Simulation summary

[r2SCAN with HSE06 band edges] wurtzite-derived WZn3N4, aluminum on the zinc site, Wyckoff position 4b (0.25, 0.33, 0.5), chemical potentials fixed by the host's decomposition products (remark: further charges may be stable): formation energy with Fermi level in mid gap = 0.06 eV
[r2SCAN with HSE06 band edges] PbFCl-type NdSF, bromine on the sulfur site, at the defect's most favorable μ limit (remark: further charges may be stable): formation energy with Fermi level in mid gap = -1.14 eV
[r2SCAN with HSE06 band edges] β-TaON (P21/c), W on Ta's site: unpaired electrons (charge +1) = 0.00, unpaired electrons (charge 0) = 1, unpaired electrons (charge -1) = 2
[HSE06] GaInSeS2 (Cmc21, orthorhombic): calculated layer band gap = 2.95 eV
[r2SCAN with HSE06 band edges] pseudocubic Si3P4 (P-43m), interstitial P (remark: further charges may be stable): transition level above valence band (+3/+2) = 0.57 eV, transition level below conduction band (+3/+2) = 0.45 eV, transition level above valence band (+2/+1) = 0.61 eV, transition level below conduction band (+2/+1) = 0.41 eV, transition level above valence band (+1/-1) = 0.93 eV, transition level below conduction band (+1/-1) = 0.09 eV
[HSE06] bixbyite In2O3 (Ia-3), C on O's site next to W on In's site (remark: the host may rearrange around C_O–W_In(+8); C_O–W_In(+8) may not be converged; a level of C_O–W_In may be missing): net spin moment (charge +8) = 1 μB
[r2SCAN] Na2MnN4H8 (P21/c, monoclinic), (100) surface plane, terminated by 2 H over a half-occupied layer of H, a half-occupied layer of N, N, a half-occupied layer of H and NaMn: surface energy = 0.2 J/m2
[r2SCAN] Nd2BaO4 (Pnma, orthorhombic), neutral missing barium atom, Ba-rich regime: formation energy = 7.8 eV